First-principles data

MnZn (Pm-3m), (110) surface, 8.3 Å film / DFT-PBEsol / magnetic moment: 1.59 μB/atom
Sr2ZrTiO6 (I4/m), Ca replacing Sr, 1 out of 6 / MACE-MPA-0 (machine-learned potential) / substitution energy: 0.24 eV